ScIn2Al2N5 [R3m], on the lattice of ScIn2Ga2N5 by PBEsol -> calculated minimum vertical band gap 0.805 eV
Hg2MgSSe2 [P-3m1] by PET-MAD-S 1.6 (machine-learned potential) -> formation energy -0.51 eV atom⁻¹